First-principles data

We ran r2SCAN+U on NaMoO8P2 (P212121) and found that its elastic modulus c11 is 110 GPa, its elastic modulus c12 is 23.9 GPa, its elastic modulus c13 is 36.0 GPa, its elastic modulus c22 is 32.5 GPa, its elastic modulus c23 is 13.1 GPa and its elastic modulus c33 is 67.5 GPa.

When Al2ZrHf2 (P4/mbm) is calculated with DFT (r2SCAN), the elastic modulus c11 is 214 GPa, the elastic modulus c12 is 62.9 GPa, the elastic modulus c13 is 86.3 GPa, the elastic modulus c33 is 169 GPa, the elastic modulus c44 is 106 GPa and the elastic modulus c66 is 82.0 GPa.

We ran DFT (r2SCAN) on Sc5PSe4 (I4/m) and found that its elastic modulus c16 is 11.5 GPa.

When LaPS4 (P21/m) is calculated with r2SCAN+rVV10, the elastic modulus c11 is 61.4 GPa, the elastic modulus c12 is 21.9 GPa, the elastic modulus c13 is 20.1 GPa, the elastic modulus c22 is 71.9 GPa, the elastic modulus c23 is 9.8 GPa and the elastic modulus c33 is 19.9 GPa.

We ran DFT (r2SCAN) on In4La2CaBa (R-3m) and found that its elastic modulus c11 is 77.6 GPa, its elastic modulus c12 is 25.3 GPa, its elastic modulus c13 is 21.0 GPa, its elastic modulus c33 is 61.9 GPa, its elastic modulus c44 is 16.7 GPa and its elastic modulus c14 is -12.6 GPa.

When LaIrCuGa5 (Imm2) is calculated with DFT (r2SCAN), the elastic modulus c44 is 40.5 GPa, the elastic modulus c55 is 37.6 GPa and the elastic modulus c66 is 60.6 GPa.

We ran DFT (r2SCAN) on Ni4Y3 (Immm) and found that its elastic modulus c11 is 117 GPa, its elastic modulus c12 is 71.2 GPa, its elastic modulus c13 is 74.3 GPa, its elastic modulus c22 is 137 GPa, its elastic modulus c23 is 78.3 GPa and its elastic modulus c33 is 119 GPa.

We ran DFT (r2SCAN) on In3TiZr5 (P63/mcm) and found that its elastic modulus c11 is 181 GPa, its elastic modulus c12 is 93.4 GPa, its elastic modulus c13 is 43.6 GPa, its elastic modulus c33 is 203 GPa and its elastic modulus c44 is 45.9 GPa.

We ran r2SCAN+rVV10 on Ba2As2S5 (Pca21) and found that its elastic modulus c44 is 18.8 GPa, its elastic modulus c55 is 18.8 GPa and its elastic modulus c66 is 22.5 GPa.

When ScNiTeO6 (P42nm) is calculated with r2SCAN+U, the elastic modulus c11 is 207 GPa, the elastic modulus c12 is 137 GPa, the elastic modulus c13 is 129 GPa, the elastic modulus c33 is 346 GPa, the elastic modulus c44 is 53.8 GPa and the elastic modulus c66 is 125 GPa.

We ran r2SCAN+U on CaCr3O13P3 (P21/m) and found that its elastic modulus c11 is 138 GPa, its elastic modulus c12 is 59.9 GPa, its elastic modulus c13 is 75.9 GPa, its elastic modulus c22 is 319 GPa, its elastic modulus c23 is 50.5 GPa and its elastic modulus c33 is 222 GPa.

We ran DFT (r2SCAN) on Y3SbO7 (P-1) and found that its elastic modulus c11 is 296 GPa, its elastic modulus c12 is 109 GPa, its elastic modulus c13 is 114 GPa, its elastic modulus c22 is 251 GPa, its elastic modulus c23 is 97.4 GPa and its elastic modulus c33 is 287 GPa.

When VCuAg2Te4 (P-42m) is calculated with r2SCAN+rVV10, the elastic modulus c11 is 44.7 GPa, the elastic modulus c12 is 15.0 GPa, the elastic modulus c13 is 16.9 GPa, the elastic modulus c33 is 49.0 GPa, the elastic modulus c44 is 11.5 GPa and the elastic modulus c66 is 7.2 GPa.

We ran r2SCAN+rVV10 on La4GeSb2Te (P2/m) and found that its elastic modulus c44 is 48.2 GPa, its elastic modulus c55 is 48.3 GPa, its elastic modulus c66 is 35.1 GPa, its elastic modulus c15 is -20.5 GPa, its elastic modulus c25 is 20.0 GPa and its elastic modulus c35 is -1.4 GPa.

We ran DFT (r2SCAN) on AuAgY3 (Cmcm) and found that its elastic modulus c11 is 113 GPa, its elastic modulus c12 is 48.3 GPa, its elastic modulus c13 is 46.2 GPa, its elastic modulus c22 is 103 GPa, its elastic modulus c23 is 48.6 GPa and its elastic modulus c33 is 113 GPa.

When La8PSe4S3 (R-3m) is calculated with r2SCAN+rVV10, the elastic modulus c11 is 132 GPa, the elastic modulus c12 is 42.8 GPa, the elastic modulus c13 is 61.8 GPa, the elastic modulus c33 is 113 GPa, the elastic modulus c44 is 64.1 GPa and the elastic modulus c14 is -28.2 GPa.

We ran DFT (r2SCAN) on Ru3CeB2 (P6/mmm) and found that its elastic modulus c11 is 408 GPa, its elastic modulus c12 is 175 GPa, its elastic modulus c13 is 147 GPa, its elastic modulus c33 is 406 GPa and its elastic modulus c44 is 96.4 GPa.

When V2SnO6 (P-31m) is calculated with DFT (r2SCAN), the elastic modulus c11 is 387 GPa, the elastic modulus c12 is 148 GPa, the elastic modulus c13 is 162 GPa, the elastic modulus c33 is 312 GPa, the elastic modulus c44 is 126 GPa and the elastic modulus c15 is 4.7 GPa.

When IrSr2Si2 (C2/m) is calculated with DFT (r2SCAN), the elastic modulus c44 is 50.4 GPa, the elastic modulus c55 is 36.9 GPa, the elastic modulus c66 is 36.1 GPa, the elastic modulus c15 is -5.6 GPa, the elastic modulus c25 is 7.2 GPa and the elastic modulus c35 is 2.4 GPa.

We ran DFT (r2SCAN) on P3TeO9 (Cc) and found that its elastic modulus c44 is 20.0 GPa, its elastic modulus c55 is 17.1 GPa, its elastic modulus c66 is 23.1 GPa, its elastic modulus c15 is -22.7 GPa, its elastic modulus c25 is -2.9 GPa and its elastic modulus c35 is -3.3 GPa.

We ran DFT (r2SCAN) on La4NiAg (P21/m) and found that its elastic modulus c46 is -3.0 GPa.

We ran r2SCAN+U on cubic perovskite UKO3 and found that its elastic modulus c11 is 301 GPa, its elastic modulus c12 is 67.9 GPa and its elastic modulus c44 is 51.3 GPa.

When AlCo6Mn5 (Cmmm) is calculated with DFT (r2SCAN), the elastic modulus c11 is 397 GPa, the elastic modulus c12 is 65.5 GPa, the elastic modulus c13 is 149 GPa, the elastic modulus c22 is 398 GPa, the elastic modulus c23 is 145 GPa and the elastic modulus c33 is 320 GPa.

We ran DFT (r2SCAN) on Al4CoSc2Si2 (I4/mmm) and found that its elastic modulus c11 is 221 GPa, its elastic modulus c12 is 48.9 GPa, its elastic modulus c13 is 52.2 GPa, its elastic modulus c33 is 237 GPa, its elastic modulus c44 is 62.3 GPa and its elastic modulus c66 is 70.1 GPa.

When AlPt2Zr2Sb (I-42d) is calculated with DFT (r2SCAN), the elastic modulus c11 is 223 GPa, the elastic modulus c12 is 107 GPa, the elastic modulus c13 is 105 GPa, the elastic modulus c33 is 220 GPa, the elastic modulus c44 is 74.3 GPa and the elastic modulus c66 is 73.8 GPa.

When ilmenite NiTiO3 (R-3) is calculated with r2SCAN+U, the elastic modulus c15 is -6.5 GPa.

We ran DFT (r2SCAN) on SnAl5Ca5 (P-6m2) and found that its elastic modulus c11 is 88.5 GPa, its elastic modulus c12 is 25.4 GPa, its elastic modulus c13 is 23.7 GPa, its elastic modulus c33 is 87.2 GPa and its elastic modulus c44 is 22.3 GPa.

We ran DFT (r2SCAN) on Al3GaHf2 (R-3m) and found that its elastic modulus c11 is 263 GPa, its elastic modulus c12 is 58.3 GPa, its elastic modulus c13 is 62.8 GPa, its elastic modulus c33 is 261 GPa, its elastic modulus c44 is 105 GPa and its elastic modulus c14 is -7.8 GPa.

We ran DFT (r2SCAN) on RuNb2Te4 (C2/m) and found that its elastic modulus c44 is 48.2 GPa, its elastic modulus c55 is 50.5 GPa, its elastic modulus c66 is 49.8 GPa, its elastic modulus c15 is -8.6 GPa, its elastic modulus c25 is 18.3 GPa and its elastic modulus c35 is 14.1 GPa.

When NbTa2Se2S4 (Cm) is calculated with r2SCAN+rVV10, the elastic modulus c11 is 186 GPa, the elastic modulus c12 is 55.2 GPa, the elastic modulus c13 is 7.5 GPa, the elastic modulus c22 is 187 GPa, the elastic modulus c23 is 7.7 GPa and the elastic modulus c33 is 45.7 GPa.

When BeHg4Se5 (I-4) is calculated with r2SCAN+rVV10, the elastic modulus c11 is 75.7 GPa, the elastic modulus c12 is 44.7 GPa, the elastic modulus c13 is 51.1 GPa, the elastic modulus c33 is 73.6 GPa, the elastic modulus c44 is 25.3 GPa and the elastic modulus c66 is 19.8 GPa.

When SnGe3O8 (Immm) is calculated with DFT (r2SCAN), the elastic modulus c11 is 538 GPa, the elastic modulus c12 is 194 GPa, the elastic modulus c13 is 144 GPa, the elastic modulus c22 is 482 GPa, the elastic modulus c23 is 2.4 GPa and the elastic modulus c33 is 469 GPa.